First-principles data

## monoclinic NpIn2TlCl6 in C2/m, #12
r2SCAN+rVV10 results
E_form: -1.57 eV per atom

## orthorhombic AuPd6Mn2 in Fmmm, #69
r2SCAN meta-GGA results
E_form: -0.34 eV per atom

## tetragonal SnAlAu in P4/nmm, #129
r2SCAN meta-GGA results
E_form: -0.23 eV per atom

## Sr2PaScAs4 in P2/m
r2SCAN+rVV10 results
E_form: -1.44 eV per atom

## hexagonal Cu3Pd2Sr in P6/mmm, #191
r2SCAN meta-GGA results
E_form: -0.30 eV per atom

## orthorhombic Zn2SrAs2 in Pnma, #62
r2SCAN meta-GGA results
E_form: -0.79 eV per atom

## C13H12ClN3O3S in P-1
r2SCAN+rVV10 results
E_form: -0.21 eV per atom

## tetragonal Pt3Mg2Y in P4/mmm, #123
r2SCAN meta-GGA results
E_form: -0.99 eV per atom

## trigonal CrAgIO6 in P-31c, #163
r2SCAN meta-GGA results
E_form: -0.86 eV per atom

## tetragonal MnLi6S4 in P42/nmc, #137
r2SCAN meta-GGA results
E_form: -1.43 eV per atom

## monoclinic CuFe3P4O16 in Pm, #6
r2SCAN+U results
E_form: -2.06 eV per atom

## monoclinic ULi2S3 in C2/m, #12
r2SCAN meta-GGA results
E_form: -1.70 eV per atom